Computed values

Calculations on tetragonal Sr2VWO6 (space group #123) with r2SCAN yield a formation energy per atom of -2.88 eV per atom.
Calculations on Ti5V2O13 (space group P-1) with r2SCAN+U yield a largest atom-resolved magnetic moment of 1.48 Bohr magnetons, a saturation magnetization of 0.00 T and an energy change from FM to the most stable non-FM ordering of -20 meV per magnetic atom.
Calculations on rhombohedral ordered PbSe0.5S0.5 (space group #166) (temperature: 600, bands: hse06, carriers: holes, doping: 19) with strained cells' stresses (r2SCAN+rVV10) yield a longitudinal modulus M passed to AMSET of 99 GPa.
With r2SCAN, we obtain for hexagonal LiPd (space group #187) a total magnetic moment per atom of 0.00 μB per atom.
With r2SCAN, we obtain for tetragonal distrontium rhodate (space group #142) (remark: the magnetic order is undecided) a largest atom-resolved magnetic moment of 0.52 Bohr magnetons, a saturation magnetization of 0.12 T, a magnitude of the spin polarization at the Fermi level of 100 % and an energy change from FM to the most stable non-FM ordering of 1 meV per magnetic atom.
Calculations on the trigonal Sc3Ni2AuSnSb2 (01-13) surface (space group #156) (spin-paired calculation) with r2SCAN (remark: may be polar) yield a specific surface energy of 1.51 J m⁻².
Calculations on tetragonal RbAuAl2Te4 (space group #142) with HSE06 yield a calculated band gap E_g of 2.25 eV.
Calculations on Ta5N6 (space group P63/mcm) with r2SCAN yield an E_p,mid/E_p,max of the three principal plasma energies of 0.79, an α_sol (flat surface) of 53 %, a daylight transmittance at a film thickness of 200 nm of 0.00 %, a −Re(ε)/Im(ε) at a wavelength of 555 nm of 0.00, a R(555 nm) of 46 % and a 555 nm reflectivity contrast between light polarizations of 14 points.
With r2SCAN, we obtain for tetragonal W5B4C (space group #115) a calculated band gap E_g of 0.00 eV.
Calculations on tetragonal Gd2Y2O4TeCl2 (space group #139) with HSE06 yield a calculated band gap E_g of 2.05 eV.
With HSE06, we obtain for tetragonal BaLa2ZnTe4S (space group #140) a calculated band gap E_g of 1.38 eV.
When Ta (Im-3m) is measured, the work function is 4.2 eV (approximate value). Calculations on the tetragonal tantalum (310) surface (space group #136) with r2SCAN yield a work function of 4.07 eV.
Calculations on BeB2S4 (space group Pc) with r2SCAN yield a formation energy per atom of -0.66 eV per atom.
Calculations on tetragonal V2WRe (space group #123) with Ziman's formula (on r2SCAN's electron-phonon coupling, with PBEsol's spin-orbit correction) yield a d ln ρ_e-ph/dT at T = 300 K (r2SCAN, SOC-corrected where applicable) of 0.399 % per K.
Calculations on tetragonal TcAlSi (space group #129) (temperature: 300, grain: 20) with r2SCAN yield a lattice thermal conductivity κ_L in the c direction at 300 K from the phonon BTE with the r2SCAN functional of 20.84 W m⁻¹ K⁻¹.
Calculations on monoclinic TiSeI (space group #14) with r2SCAN+rVV10 yield a cell volume per atom of 27.5 Å³ per atom.